[TASK] Al4As4InSb [R3m], biaxially strained by -0.5% in the (11-20) plane: calculated minimum direct energy gap = 1.890 eV
[M06-SX] CaN2Zr [R-3m], at 8 GPa: volume per atom = 12.8 Å³ per atom
[r²SCAN] Mg3SnSe4 [P4/mmm]: volume per atom = 22.5 Å³ per atom
[r²SCAN] Cs2ZnO2 [Ibam]: lowest zone-center optical phonon frequency (negative if imaginary) = 31.99 cm-1, mean high-frequency relative permittivity = 3.533, n_∞ (orientational average) = 1.879
[PBEsol] MgCd4Se3Te2 [R3m]: harmonic mean of the directional hole effective masses = 0.185 m_0, shear modulus (VRH average) = 14.46 GPa, VRH-averaged elastic modulus E = 39.22 GPa, stiffness matrix element C11 = 70.02 GPa, stiffness matrix element C12 = 35.85 GPa
[r²SCAN] CeScSi [I4/mmm] (remark: doubtful: the cell isn't fully relaxed): net spin moment = 0.66 Bohr magnetons per atom
[LDA (VWN)] Bi2Ni [C2/m], at 1.5 GPa: calculated energy gap = 0.00 eV
[PBEsol] Cd3NiO4 [Pmmm]: formation enthalpy = -0.87 eV atom⁻¹
[r²SCAN+D4] Cl3HHg [P-1], at 1.5 GPa: volume per atom = 22.5 Å³ per atom
[r²SCAN+rVV10] MgNiPt2 [Cmmm], shear strain of +2.25% between the [010] and [100] directions: net spin moment = 0.27 Bohr magnetons per atom
[HSE06] BiGaO3 [Cm], at 12 GPa (remark: doubtful: the cell may not be fully relaxed): calculated minimum direct energy gap = 3.742 eV
[PET-OMat-S (machine-learned potential)] AlMgPdZr [F-43m]: volume per atom = 18.1 Å³ per atom
[r²SCAN] Ca2MgS3 [Cc], keeping the Ca2MgSe3 lattice: mean nearest-neighbor separation = 2.659 Å, avg. NN distance at the S site (4 neighbors) = 2.754 Å
[r²SCAN] AgCdPO4 [I-4]: effective mass of electrons = 0.42 m_0
[r²SCAN] Rb2ThPbSeS3 [Pm], on the lattice of K2ThPbSeS3: lowest zone-center optical phonon frequency (negative if imaginary) = 44.35 cm-1, mean high-frequency relative permittivity = 5.304, n_∞ (orientational average) = 2.303
[r²SCAN+rVV10+SOC] InLaSe2 [R3m]: volume per atom = 31.5 Å³ per atom